Calculated properties

## vacant O site in low-density amorphous InGaZnO$_{4}$ (mass density 4.75 g/cm³), sample #2, 168 atoms
HSE06 results
remark: a learned potential made the glass; not checked against measurements; the RPA puts such levels lower in energy
thermodynamic (+2/0) level measured downwards from the conduction band minimum, with the site optimized separately for each charge state: 0.23 eV

## gaseous Ru(acac), name: (acetylacetonato)ruthenium
PBE0-D3(BJ)//ωB97X-D3(BJ) results
remark: not checked against measurements; not a one-electron transition, so may not be a spectrum's first strong band
VDE (anion): 0.90 eV

## a-SiO$_{2}$ with a surface OH coverage of 4.1 per nm², reaction O-H* + HfCpCl3 → O-Hf(C5H5)Cl2* + HCl (HfCpCl3 = trichloro(cyclopentadienyl)hafnium), 1.45 nm² periodic slab, gas held at 10 Pa
transition-state theory on optB88-vdW//r2SCAN+rVV10 results
remark: r2SCAN+rVV10 missed its lab check on sticking probabilities; a lower path may exist; one patch of a glass that a learned potential made; the slab has a lower form
log10 of the net rate per site in s⁻¹ at 150 °C, ignoring competing reactions: 4.0
log10 of the net rate per site in s⁻¹ at 250 °C, ignoring competing reactions: 3.1
log10 of the net rate per site in s⁻¹ at 350 °C, ignoring competing reactions: 2.3
log10 of the net rate per site in s⁻¹ at 450 °C, ignoring competing reactions: 1.6

## AlN, substitutional yttrium on the aluminum site paired with a hydrogen interstitial defect, ground-state structure at each charge state q
r2SCAN results
remark: not checked against measurements
defect relaxation volume in charge state -1 at E$_{F}$ = E$_{VBM}$: 16.3 Å3
relaxation volume ΔV$_{rel}$ of the -1 charge state, Fermi energy at the conduction band edge: 9.6 Å3
rate of change of the formation energy with equibiaxial tensile strain in (001), charge -1, Fermi level at the top of the valence band: -434 meV/%
strain sensitivity of the defect formation energy under [100] uniaxial tensile stress, signed minimum over orientations (q = -1, Fermi level at VBM): -176 meV/%
maximum strain derivative of the defect formation energy over orientations, uniaxial tension along [100], charge state -1, Fermi level at the VBM: -114 meV/%

## gaseous Mn(CO)4⁺, quintet, cation of: tetracarbonylmanganese
r2SCAN-D4//ωB97X-D3(BJ) results
remark: a ground state's spin is unsure
relative electronic energy of the triplet (quintet = 0): -0.14 eV

## non-crystalline Ga$_{2}$O$_{3}$, O atom (bonded to 3 Ga; 3.30 Å from the defect) at an O vacancy (charge 0; the missing O was bonded to 3 Ga; nearest metals Ga at 1.3 Å, Ga at 1.7 Å, Ga at 3.0 Å, Ga at 3.2 Å and Ga at 3.3 Å)
r2SCAN results
remark: such values missed their lab check; a learned potential made the glass; includes a lasting rearrangement of the glass
electric quadrupole coupling constant C_Q of the O-17 nucleus: 4.93 MHz
EFG asymmetry parameter η: 0.64

## product complex of the gas-phase abstraction Pt(acac)2 + OH → Pt(CH3C(O)CHC(CH2)O)(acac) + H2O, doublet; acac: acetylacetonate
ωB97X-D3(BJ) results
ΔS(298 K, 1 bar) relative to separated reactants: -104.1 J/(mol K)
overall charge on the first reactant's atoms by Hirshfeld (stockholder) partitioning: 0.24 e
total spin population on the atoms of the first reactant: 1.00

## surface reaction CH$_{3}$NCH$_{2}$(ads) + O(ads) → CH$_{3}$NCH(ads) + OH(ads) on Mo(321)
rev-vdW-DF2 results
TS C···H distance (bond cleavage): 1.39 Å
length of the forming H-O bond in the transition state: 1.26 Å
abs(ν$_{imag}$) at the TS, rigid slab: 1435 1/cm
net Bader charge on the adsorbate in the activated complex: -1.81 e
ΔE$_{ZPE}$‡ for the forward reaction: -0.13 eV

## NiGa$_{5}$ in I4/mcm, geometry optimized at the r²SCAN level
PBEsol + Boltzmann transport with a constant mean free path results
remark: the same calculation in r2SCAN missed its lab check; the mean Hall coefficient's sign depends on the scattering that is assumed; so anisotropic that a polycrystal's value can lie far from the mean
initial slope dρ_H/dB of the ordinary Hall resistivity for B ∥ a at 295 K (negative if electron-like): 0.805 ×10⁻¹⁰ m³/C
R$_{H}$ (ordinary, B → 0, B ∥ c, T = 295 K, negative if electron-like): -3.77 ×10⁻¹⁰ m³/C
directional mean of the ordinary Hall coefficient for ω$_{cτ}$ ≪ 1 at 295 K (R$_{H}$ < 0 for electrons): -0.720 ×10⁻¹⁰ m³/C

## gas-phase ion-pair formation e⁻ + C6HF5 → C6HF4⁺ (SMILES Fc1[c]cc(F)c(F)c1F) + F⁻ + e⁻, parent molecule: pentafluorobenzene
B2GP-PLYP-D3(BJ)//ωB97X-D3(BJ) results
remark: not checked against measurements
reaction threshold energy from thermochemistry at 0 K: 11.45 eV

## clean Si(001)-2×1 with +1.5% in-plane biaxial strain, reaction N (adatom) + Si (top layer) → N (top layer) + Si (adatom) (incorporation of an adatom), 2.44 nm² surface cell
RPBE//r2SCAN+rVV10 results
remark: not checked against measurements; a bare dimer is flat rather than buckled in some state; on this stretched face a flat dimer may be lower
incorporation energy (negative if favorable): 0.10 eV

## HF-dosed m-ZrO$_{2}$($\bar{1}$11), initially clean, at an uptake of 5.3 HF nm⁻², 1.33 nm² surface cell
r2SCAN+rVV10 results
remark: a rebuilt layer, which a real surface needn't reach
highest occupied state of the slab relative to the vacuum level: -6.89 eV
LUMO level of the slab relative to vacuum: -2.81 eV

## 2-atom Mo cluster on bare C54-TiSi2(001), most stable cluster geometry obtained, surface reaction not included
r2SCAN+rVV10 results
remark: this method missed its lab check; rests on an intact structure that is metastable against reacting with the surface; the thin slab distorts; the surface is metastable, as it has a lower form
energy gain per atom on clustering of isolated adatoms (positive if clustering is favorable): 0.39 eV
energy required to detach a single atom from the cluster onto the bare surface as an isolated adatom: 0.78 eV
ΔE per atom relative to bulk metal: 1.73 eV
cohesive energy per atom of the adsorbed cluster, including its bonding to the surface, vs. free atoms (positive = bound): 4.26 eV

## reaction Al(CH3CH(CH2)CH3)(Cp)* → Al(CH3CH(CH2)CH3)* + (Cp)* on Al-terminated θ-CuAl2(001)
r2SCAN+rVV10//rev-vdW-DF2 results
remark: the same calculation in rev-vdW-DF2 missed its lab check; a bond is so stretched that an adsorbate may be little more than its pieces; the path may not begin at the reactant's pose; no saddle was found on the path
energy barrier of the proposed pathway from the adsorbed reactant: 0.02 eV

## gaseous CH3C(CH3)O, 10 Pa in 100 Pa of N2
unimolecular rate theory on CCSD(T)//PBE0-D3(BJ) results
remark: the same calculation in ωB97M-V missed its lab check on main-group rates; faster routes may be missing
upper-limit log10 k$_{tot}$ (k$_{tot}$ in s⁻¹), single-step unimolecular dissociation, all channels, 100 °C: -29.9
upper-limit log10 k$_{tot}$ (k$_{tot}$ in s⁻¹), single-step unimolecular dissociation, all channels, 200 °C: -19.6
upper-limit log10 k$_{tot}$ (k$_{tot}$ in s⁻¹), single-step unimolecular dissociation, all channels, 300 °C: -12.9
upper-limit log10 k$_{tot}$ (k$_{tot}$ in s⁻¹), single-step unimolecular dissociation, all channels, 400 °C: -8.3
T(k$_{tot}$,upper = 0.01 s⁻¹) for one-step unimolecular decomposition: 630 °C

## alpha-quartz GeO2 in P3121, vacancy of O next to a vacancy of O, charge +1, spin 1/2, about C1 symmetry, nucleus: Ge with 2 O at 1.78 Å and 1 Ge at 2.56 Å, with the most spin
HSE06 results
remark: this charge is never the stable one; the isotropic part lacks core polarization
isotropic component of the germanium-73 hyperfine tensor: -392 MHz
uniaxial part (A∥ − A$_{iso}$)/2 of the Ge-73 hyperfine tensor: -21.7 MHz